Simulation summary

Formula; Symmetry; System; Theory; Result
Sr2NiIrO5; P4/mmm; no spin; r²SCAN; mean atomic volume 12.8 A^3/atom
La3HfSb5; P63/mcm; -; GGA-PBEsol; magnetic moment 0.00 μB/atom
BiCaO2I; I4mm; -; r²SCAN; "ρ 6.29 g/cc; formation energy ΔE_cp relative to the most competing phases 12 meV/atom; cohesive energy 4.25 eV/atom"
RhPSe; Pca21; -; GGA-PBE; mean atomic volume 16.7 A^3/atom
Cs2CaSc2S5; R3m; -; r2SCAN+rVV10; formation energy per atom -2.05 eV/atom
rubidium lanthanum sulfide Rb2LaS2; R-3m; -; r2SCAN+rVV10; mean atomic volume 38.7 A^3/atom
nickel cobalt iron selenide NiCoFe2Se8; P2; -; r2SCAN+rVV10; "ρ 7.00 g/cc; formation energy ΔE_cp relative to the most competing phases 22 meV/atom; cohesive energy 3.77 eV/atom; electronic density of states at the Fermi level N(E_F) 0.17 per eV per atom"
tetragonal La-1111; -; -; r²SCAN; "ρ 6.48 g/cc; formation energy ΔE_cp relative to the most competing phases -109 meV/atom; cohesive energy 5.59 eV/atom"